With DFT-r2SCAN, we obtain for an O atom (bonded to 1 Ga and 3 Zn; 3.54 Å from the defect) at interstitial H (charge +1; as a hydroxyl; nearest metals Zn at 2.4 Å, Zn at 2.6 Å, Zn at 3.1 Å, Ga at 3.1 Å and Zn at 3.1 Å) in amorphous gallium zinc oxide with an atomic Ga:Zn ratio of 1:5 (remark: such values missed their lab check; a learned potential made the glass) an electric quadrupole coupling constant C_Q of the O-17 nucleus of 1.82 MHz and an electric field gradient asymmetry parameter of 0.87. Calculations on Si2H6(ads) → SiH3SiH2(ads) + H(ads) on CoSi2(111) (Si termination, Cl precoverage 9.9 nm⁻²) (1.12 nm² cell) with r2SCAN+rVV10//rev-vdW-DF2 (remark: the same calculation in rev-vdW-DF2 missed its lab check on clean surfaces' barriers; the surface itself rearranges; the layer has a lower arrangement that the search missed; the layer rearranges into a higher form than its reference, and a lower one may exist; may include a further rebuilding of the surface; a lower path may have been missed) yield a forward activation barrier from the adsorbed reactant of 2.08 eV. Calculations on an O atom (bonded to 2 Ga and 2 Zn; 3.91 Å from the defect) at interstitial H (charge -1; as a hydroxyl; nearest metals Zn at 2.3 Å, Zn at 2.5 Å, Zn at 2.6 Å, Zn at 2.6 Å and Ga at 2.8 Å) in amorphous gallium zinc oxide with an atomic Ga:Zn ratio of 1:1 with HSE06 on r2SCAN geometries (remark: such values missed their lab check; a learned potential made the glass; metals trap two of the electrons) yield an electric quadrupole coupling constant C_Q of the O-17 nucleus of 3.80 MHz. Calculations on Zn at the coincidence interface of Mo(110) with Ru(0001) (one solute atom per 1.05 nm², matched at 15:16 surface cells, rotated by 24.7°, Ru strained by 3% and 0.9%) with RPBE (remark: the same calculation in r2SCAN missed its lab check; an idealized interface, with no sites tried inside the Ru) yield a change in Griffith work of interfacial separation per solute atom (Rice-Wang, negative if embrittling), solute on the ruthenium fracture surface of -0.52 eV. Calculations on SiGe (space group F-43m) doped with S to 1.5×10²¹ cm⁻³ (6.25% substitution of Si) (ordered alloy, periodic array of neutral dopants, at the undoped r2SCAN lattice, site symmetry -43m) with DFT-r2SCAN (remark: not checked against measurements; another form is close in energy, and other methods may prefer it) yield an interatomic distance from S averaged over its first nearest neighbors (1NN) of 2.527 Å, a S displacement from the substitutional site of 0.00 Å, a mean undoped-host bond length at the substitution site of 2.402 Å, an average linear lattice strain if the cell were allowed to relax of 0.169 %, a (Δa/a)/N_dopant of 1.15 Å^3 and a calculated energy gap change attributable purely to doping-induced lattice strain of 0.008 eV. With r2SCAN on r2SCAN+rVV10 geometries, we obtain for intact adsorbed SiH2I2 on amorphous Al2O3 surface at a coverage of 7.2 F atoms per nm² (coverage 0.90 per nm²) (remark: one small patch, and a learned potential made the glass; the surface is metastable, as it has a lower form) an E_vac(with adsorbate) − E_vac(without adsorbate) of -0.60 eV. Calculations on interstitial N at the threading edge (a-type) dislocation in SiC (P63mc) (4H polytype, Burgers vector 1/3⟨11-20⟩, line along [0001], glide plane (1-100), lowest core structure found, one defect per 10.1 Å of line) with DFT-r2SCAN yield a N nearest-neighbour distance at the dislocation core (q = 0) of 1.71 Å, a net atomic charge of N at the dislocation core from Löwdin population analysis, charge state 0 of -0.99 e, a Hirshfeld magnetic moment of N at the dislocation core in charge state 0 of 0.01 μB, a distance from the dislocation core center to the most stable site, q = 0 of 2.2 Å and a percentage excess in Voronoi volume, in the pristine core, at its preferred site in charge state 0 of 1.0 %. Calculations on the band of the scissor of CH2 bonded to C and Si (one mode per cell) at the reacting site before the step O-H* + O-Si(nPr)Cl2* → (O)2Si(nPr)Cl* + HCl (earlier: Si(nPr)Cl3 binds at O-H and loses Cl as HCl) on OH-terminated amorphous SiO2 (4.1 OH nm⁻²) (1.5 nm² cell) with DFT-PBEsol (remark: not checked against measurements; one small patch, and a learned potential made the glass) yield an out-of-plane IR intensity per cell of 0.1 km/mol. Calculations on ruthenium incorporated on the zinc sublattice (Ru_Zn) in zincite (ZnO) (charge 0, spin 2, about Cs symmetry, nucleus: O with 4 Zn at 1.98 to 1.99 Å, 3.11 Å from the atom with the most spin) with r2SCAN on HSE06 geometries yield a quadrupolar coupling constant χ of oxygen-17 of -0.23 MHz and a site spin magnetisation (Voronoi-cell integration) of 0.022 electrons. With PW6B95-D3(BJ)//ωB97X-D3(BJ), we obtain for the gas-phase oxidative addition RhCl(PF3) + H2S → RhH(SH)Cl(PF3) (remark: the same calculation in ωB97M-V missed its lab check on transition metals' reaction enthalpies) a 298 K reaction enthalpy of -106.3 kJ/mol. With DFT-PBEsol, we obtain for Al diffusion along the Σ17 (530)[001] symmetric tilt grain boundary in bcc Mo (remark: the same calculation in r2SCAN missed its lab check; may depend on the cell's width) an activation energy difference relative to bulk diffusion, along the easiest direction of -1.82 eV and an activation energy in the easiest direction minus the bulk value, plus the segregation energy of -1.93 eV. With DFT-HSE06, we obtain for an N atom (bonded to 1 H at 1.02 Å and 2 Si at 1.71 to 1.76 Å; 2.9 Å from the defect's centre; 5.6 Å into the amorphous Si3N4 from the other interface) at an N vacancy (charge +1; 3.6 Å into the amorphous Si3N4 from the interface) in a stack of Si3N4/Si(111) (remark: one small model of the interface; atoms move off their sites) a N IAO charge (ground state) of -1.00 e. With r2SCAN molecular dynamics, we obtain for one impact of a neutral 25 eV Ar atom on fluorinated monoclinic HfO2 ((-111) face) with 18.3 F per nm², after substitution of 2 F for O at 4.6 per nm² (incident along the normal, on a line that passes 0.85 Å from F 2.1 Å below the top and 1.61 Å from Hf 2.9 Å below the top, slab at 0 K) (remark: the total energy wasn't well conserved; one trajectory, not a mean) a highest single-atom oxygen recoil energy in the target of 1.42 eV, a highest single-atom hafnium recoil energy in the target of 0.91 eV and a highest single-atom fluorine recoil energy in the target of 7.95 eV. With r2SCAN on r2SCAN+rVV10 geometries, we obtain for a freestanding ZrO2 membrane with (100) faces and 6 cation layers, derived from the polar oIII polymorph (Pca2_1) (polar axis c, 1×2 cell, bare, doped with 2 In for Zr and 1 O vacancy per 51 Å² cell, dopants in the second cation layer) (remark: the same calculation in r2SCAN+rVV10 missed its lab check; the doped film is only metastable with the dopants in the middle; includes a rearrangement of a face with the dopants in the middle) an E_seg of In from mid-film, negative = favorable of -0.116 eV per In. With DFT-r2SCAN, we obtain for Si at the bcc Ta Σ5 (310)[001] symmetric tilt GB (most stable site, one solute atom per 1.04 nm²) a nearest Ta neighbor distance of the Si solute of 2.64 Å, a net Bader charge of the Si solute of -1.43 e and a V_Vor(Si solute) of 15.8 Å^3. With DFT-r2SCAN, we obtain for MgZnO2, Pmc2₁ phase, with 12.5% of Zn replaced by Sn (2.6 × 10^21 cm^-3) (ordered alloy, periodic array of neutral dopants, at the undoped r2SCAN lattice, no spin-orbit coupling) (remark: not checked against measurements; the host is distorted throughout the cell) a VBM shift upon doping, with host-core alignment of -0.062 eV, a Bloch spectral weight of the VB edge of 75 % and a VBM weight on Sn of 0.1 %.